orthorhombic strontium nickelate (SrNiO3) (space group #61); r2SCAN+U; Wulff shape elongation: 2.5; degree of flatness of the equilibrium particle shape: 1.02; area fraction of the dominant facet family in the Wulff shape: 47 %; weighted surface energy of the Wulff shape: 0.96 J/m2; formation energy at a particle size of 5 nm: -1.767 eV atom⁻¹; sphericity of the equilibrium crystal shape: 0.84
orthorhombic lead monosulfide (PbS) (space group #63); r2SCAN+rVV10; net magnetization: 0.00 μB/atom
triclinic dodecacalcium hepta-aluminate (Ca12Al14O33) (space group #1); HSE06; calculated bandgap energy: 4.26 eV [experiment: Ca12Al14O33 (C12A7, I-43d): band gap 7.0 eV]
hexagonal TiBeSi (space group #194); r²SCAN; net magnetization: 0.00 μB/atom
monoclinic GdHg7Zn8PSe8S7 (101) surface (space group #8); r2SCAN+rVV10; E_surf: 0.47 J/m2
monoclinic Bi3Mn2SbSeS7 (space group #11); HSE06; calculated bandgap energy: 1.63 eV
orthorhombic strontium scandate (SrSc2O4) (space group #62); r²SCAN; volume: 12.5 Å^3/atom
SrNi2P4 (space group I4/mmm); r²SCAN; net magnetization: 0.00 μB/atom
monoclinic ZnB144O23 (space group #8), nonmagnetic calculation; r²SCAN; mass density: 2.68 g/cm3; atomisation energy per atom: 6.37 eV atom⁻¹
tetragonal Rb2PdGeO4 (113) surface (space group #84); r²SCAN (remark: perhaps lowered by a distortion); E_surf: 0.79 J/m2
monoclinic BiMgZnO2(AsO4) (space group #11); r²SCAN; self-trapping energy of the hole polaron: 0.46 eV; hole polaron level depth (ε_pol − E_VBM): 1.05 eV
monoclinic La4Y2O9 (space group #12); G0W0@r2SCAN; calculated Eg^G₀W₀: 5.70 eV
tetragonal BeB2O4 (space group #122); r²SCAN; net magnetization: 0.00 μB/atom
trigonal La2Pd2S (space group #164); r²SCAN; compression modulus: 64 GPa
monoclinic TlHo2(AsO4)3 (space group #15); r2SCAN+rVV10; E_f: -2.21 eV atom⁻¹
trigonal CaMgPCl (space group #164); HSE06; calculated bandgap energy: 2.88 eV
monoclinic PrCrN3 (space group #15); MS2 (remark: 4f moments left out); net magnetization: 0.00 μB/atom
triclinic CaSn3F12 (space group #1); derived from HSE06, and from the study of self-trapping (r2SCAN, with the carrier's self-interaction removed), with any spin-orbit correction; calculated band gap (including any spin-orbit correction) minus the self-trapped hole level depth: 1.76 eV
ThMg35B72 (space group P6/mmm); LDA; E_f: -0.15 eV atom⁻¹
orthorhombic K2CuP (010) surface (space group #63); r2SCAN+rVV10 (remark: about 0.3 eV more on a face of like energy); semi-local DFT ionization potential (IP): 2.95 eV; χ (semilocal DFT): 1.66 eV
rhombohedral YBiThTe2 (space group #160); r2SCAN+D4; calculated bandgap energy: 0.86 eV
monoclinic CoGeAs (100) surface (space group #14); the study of adsorption in BEEF-vdW (on RPBE's structures); BEEF-vdW ensemble uncertainty in the H adsorption energy: 0.09 eV; BEEF-vdW ensemble uncertainty in the S adsorption energy: 0.08 eV; BEEF-vdW error estimate for the adsorption energy of hydrogen relative to that of sulfur: 0.11 eV
tetragonal IrPt8Zn2Al (space group #123); r²SCAN; calculated bandgap energy: 0.00 eV
ZrAl4C4 (space group P-3m1); r²SCAN; E_f: -0.39 eV atom⁻¹